First-principles data

At the r2SCAN meta-GGA level, the recoil ejection of F from the surface of initially bare amorphous InGaZnO4, then modified (O replaced by 2 F: 0.9 per nm²) (kick along the outward normal to the F atom, which has 1 F-In and 1 F-Ga bonds to the surface and is outermost, 1.16 nm² cell at 0 K) (remark: a learned potential made the glass) shows a d(F–In) for the bond to the surface before the kick of 2.12 Å, a d(F–Ga) for the bond to the surface before the kick of 1.94 Å, a Bader effective charge of the struck fluorine atom before momentum transfer of -0.75 e, an average Bader charge on the bonded Ga neighbours prior to recoil of 1.93 e and an average Bader charge on the bonded In neighbours prior to recoil of 1.85 e.